Sc2RhPt9 (space group #123) by r2SCAN → elastic constant C11 318 GPa, elastic constant C12 185 GPa, elastic constant C13 183 GPa, elastic constant C33 322 GPa, elastic constant C44 109 GPa, elastic constant C66 117 GPa
V6GaAs (space group Pm-3) by r2SCAN → elastic constant C11 306 GPa, elastic constant C12 136 GPa, elastic constant C44 60.0 GPa
Sc2ZnGa2 (space group C2/m) by r2SCAN → elastic constant C44 72.2 GPa, elastic constant C55 59.0 GPa, elastic constant C66 62.8 GPa, elastic constant C15 9.4 GPa, elastic constant C25 0.0 GPa, elastic constant C35 3.9 GPa
BaMg11Zn (space group #12) by r2SCAN → elastic constant C11 76.7 GPa, elastic constant C12 15.0 GPa, elastic constant C13 15.7 GPa, elastic constant C22 70.8 GPa, elastic constant C23 24.0 GPa, elastic constant C33 66.7 GPa